Simulation summary

r²SCAN gives Ti substituting for Zr in ZrCuGe [Pnma] (1 in 8) a unit-cell parameter a of 6.523 angstrom, a b-axis length of 3.977 angstrom, a length of lattice vector c of 7.361 angstrom, a mean dopant–neighbour distance over the 16 closest atoms of 3.037 angstrom and a relative change in volume per atom of -1.233 %.
r²SCAN predicts that I substituting for Te (site 1 of 6) in Sn3Ge5Se2Te6 [Cm] (1 in 18) has a unit-cell parameter a of 7.865 angstrom, a b-axis length of 4.269 angstrom, a length of lattice vector c of 27.74 angstrom, a mean dopant–neighbour distance over the 6 closest atoms of 3.359 angstrom and a relative change in volume per atom of 0.654 %.
r²SCAN predicts that ScAuAg [P4/mmm] has a unit-cell parameter a of 3.539 angstrom, a length of lattice vector c of 8.808 angstrom, a ρ$_{calc}$ of 10.53 g/cm3, an average nearest-neighbor distance of 2.894 angstrom and a minimum atomic pair distance r$_{min}$ of 2.894 angstrom.
HSE06 gives Tl$_{2}$PtBr$_{4}$ [P4/mmm, No. 123] a unit-cell parameter a of 7.518 angstrom, a length of lattice vector c of 4.486 angstrom, a ρ$_{calc}$ of 6.048 g/cm3, an average nearest-neighbor distance of 2.738 angstrom and a mean bond length at the Pt site for 4-fold coordination of 2.440 angstrom.
r²SCAN gives SrAu$_{3}$Sn$_{3}$ [Pmmn, No. 59] a unit-cell parameter a of 4.677 angstrom, a b-axis length of 7.577 angstrom and a length of lattice vector c of 9.538 angstrom.
r²SCAN predicts that Mo substituting for Fe (next to 4 Fe and 4 Ge) in Fe3Ge [Fm-3m] (1 in 24) has a unit-cell parameter a of 5.779 angstrom, a mean dopant–neighbour distance over the 8 closest atoms of 2.581 angstrom and a relative change in volume per atom of 1.417 %.
r²SCAN gives CaMg$_{2}$Pt [Pnma, No. 62] a unit-cell parameter a of 7.892 angstrom, a b-axis length of 7.957 angstrom and a length of lattice vector c of 5.671 angstrom.
r²SCAN gives Al-site Ir ($\mathrm{Ir_{Al}}$) in H-phase Ti$_{2}$AlC (25% Ir) a unit-cell parameter a of 3.030 angstrom, a length of lattice vector c of 13.60 angstrom, a mean dopant–neighbour distance over the 12 closest atoms of 2.873 angstrom and a relative change in volume per atom of -2.421 %.
PBEsol gives Ba2SrNBi [P2/m] a unit-cell parameter a of 5.218 angstrom, a b-axis length of 5.463 angstrom and a length of lattice vector c of 5.461 angstrom.
r²SCAN predicts that CaYPd$_{4}$Ga$_{2}$ [P$\bar{6}$m2, No. 187] has a unit-cell parameter a of 4.358 angstrom and a length of lattice vector c of 9.236 angstrom.
r²SCAN predicts that ScZrTe [P4/nmm, No. 129] has a unit-cell parameter a of 4.120 angstrom, a length of lattice vector c of 8.050 angstrom, a ρ$_{calc}$ of 6.411 g/cm3, an average nearest-neighbor distance of 2.914 angstrom and a minimum atomic pair distance r$_{min}$ of 2.913 angstrom.
PBEsol gives Ti$_{5}$CuAl$_{4}$ [P4/mmm, No. 123] a unit-cell parameter a of 2.791 angstrom, a length of lattice vector c of 19.71 angstrom, a ρ$_{calc}$ of 4.444 g/cm3, an average nearest-neighbor distance of 2.754 angstrom and a minimum atomic pair distance r$_{min}$ of 2.667 angstrom.
r²SCAN predicts that In$_{4}$HgSeTe$_{2}$ [P2/m, No. 10] has a unit-cell parameter a of 7.234 angstrom, a b-axis length of 4.365 angstrom and a length of lattice vector c of 7.624 angstrom.
r²SCAN predicts that Pd$_{5}$AgZn$_{4}$ [P4/mmm, No. 123] has a unit-cell parameter a of 2.913 angstrom, a length of lattice vector c of 16.89 angstrom, a ρ$_{calc}$ of 10.44 g/cm3, an average nearest-neighbor distance of 2.631 angstrom and a minimum atomic pair distance r$_{min}$ of 2.578 angstrom.
r²SCAN predicts that O-site Br ($\mathrm{Br_{O}}$) (site 1 of 2) in Mg$_{2}$SiO$_{4}$ (dimagnesium silicate) [P$\bar{3}$m1, No. 164] (1 in 24) has a unit-cell parameter a of 6.097 angstrom, a length of lattice vector c of 4.942 angstrom, an average distance from the dopant site to its nearest neighbor of 2.156 angstrom and a relative change in volume per atom of 9.022 %.
r²SCAN predicts that In$_{4}$Al$_{2}$N$_{3}$P$_{3}$ [Cm, No. 8] has a unit-cell parameter a of 6.422 angstrom, a b-axis length of 11.13 angstrom and a length of lattice vector c of 6.161 angstrom.
r²SCAN gives Y$_{3}$Pd$_{2}$Zn [P4/mmm, No. 123] a unit-cell parameter a of 3.544 angstrom and a length of lattice vector c of 10.39 angstrom.
r²SCAN predicts that Ag-site Zn ($\mathrm{Zn_{Ag}}$) in AgAuS$_{2}$ [P$\bar{1}$, No. 2] (1 in 9) has a unit-cell parameter a of 3.542 angstrom, a b-axis length of 4.238 angstrom, a length of lattice vector c of 6.458 angstrom, a mean dopant–neighbour distance over the 2 closest atoms of 2.253 angstrom and a relative change in volume per atom of -1.629 %.
PBEsol predicts that vanadium-site Er ($\mathrm{Er_{V}}$) in palmierite-type barium orthovanadate (1 in 8) has a unit-cell parameter a of 5.752 angstrom, a length of lattice vector c of 21.21 angstrom, a mean dopant–neighbour distance over the 4 closest atoms of 2.012 angstrom and a relative change in volume per atom of 1.478 %.
r2SCAN+D3(BJ) predicts that Br substituting for Se (site 4 of 4) in Ta2NbMoSe8 [Imm2] (1 in 16) has a unit-cell parameter a of 3.413 angstrom, a b-axis length of 25.86 angstrom, a length of lattice vector c of 5.926 angstrom, a mean dopant–neighbour distance over the 3 closest atoms of 2.645 angstrom and a relative change in volume per atom of 0.096 %.
r²SCAN predicts that V$_{4}$Fe$_{3}$Co [P4/mmm, No. 123] (remark: doubtful) has a unit-cell parameter a of 2.909 angstrom and a length of lattice vector c of 11.62 angstrom.
r²SCAN gives Y$_{2}$Pd$_{3}$CuGa$_{4}$ [P$\bar{4}$m2, No. 115] a unit-cell parameter a of 4.115 angstrom and a length of lattice vector c of 10.65 angstrom.
r²SCAN gives Pb substituting for Ti (site 2 of 3) in HfTi3C3N [R3m] (8.33% Pb) a unit-cell parameter a of 3.143 angstrom, a length of lattice vector c of 30.61 angstrom, a mean dopant–neighbour distance over the 6 closest atoms of 2.326 angstrom and a relative change in volume per atom of 3.027 %.
r²SCAN predicts that YZrCo2 [P4/mmm] has a unit-cell parameter a of 3.277 angstrom and a length of lattice vector c of 6.651 angstrom.
Experimentally, Gd2O2S (P-3m1) has a = 3.85, c = 6.668 Å (La2O3 type) and a density of 7.34 g/cm³. PBEsol predicts that Gadox (Gd$_{2}$O$_{2}$S) has a unit-cell parameter a of 3.818 angstrom, a length of lattice vector c of 6.595 angstrom, a ρ$_{calc}$ of 7.551 g/cm3, an average nearest-neighbor distance of 2.402 angstrom and a minimum atomic pair distance r$_{min}$ of 2.282 angstrom.
r²SCAN gives a Pt substitutional ($\mathrm{Pt_{Sb}}$) in A7 elemental antimony (1 in 32) a unit-cell parameter a of 4.283 angstrom, a length of lattice vector c of 11.54 angstrom, a mean dopant–neighbour distance over the 6 closest atoms of 2.803 angstrom and a relative change in volume per atom of -3.232 %.
r2SCAN+D3(BJ) gives Ga$_{8}$Te$_{2}$Se$_{3}$S$_{3}$ [P1, No. 1] a unit-cell parameter a of 3.778 angstrom, a b-axis length of 6.531 angstrom and a length of lattice vector c of 16.44 angstrom.
r²SCAN gives Ti-site As ($\mathrm{As_{Ti}}$) in tetragonal lead titanium oxide (1 in 8) a unit-cell parameter a of 3.837 angstrom, a length of lattice vector c of 4.549 angstrom, a mean dopant–neighbour distance over the 5 closest atoms of 1.923 angstrom and a relative change in volume per atom of 1.101 %.
HSE06+D3 predicts that Y2O2BrI [P4mm] has a unit-cell parameter a of 3.865 angstrom, a length of lattice vector c of 9.013 angstrom, a ρ$_{calc}$ of 5.139 g/cm3, an average nearest-neighbor distance of 2.570 angstrom and an average interlayer spacing of 9.013 angstrom.
r²SCAN gives HfNiSi [R$\bar{3}$m, No. 166] a unit-cell parameter a of 4.079 angstrom, a length of lattice vector c of 40.48 angstrom, a ρ$_{calc}$ of 9.062 g/cm3, an average nearest-neighbor distance of 2.435 angstrom and a minimum atomic pair distance r$_{min}$ of 2.331 angstrom.
r²SCAN gives Hg-site Ga ($\mathrm{Ga_{Hg}}$) (site 3 of 3) in Hg$_{3}$ZnTe$_{4}$ [R3m, No. 160] (1 in 12) a unit-cell parameter a of 4.559 angstrom, a length of lattice vector c of 44.85 angstrom, a mean dopant–neighbour distance over the 4 closest atoms of 2.698 angstrom and a relative change in volume per atom of -0.280 %.
r²SCAN predicts that InAl2NP2 [I-4m2] has a unit-cell parameter a of 3.733 angstrom and a length of lattice vector c of 15.35 angstrom.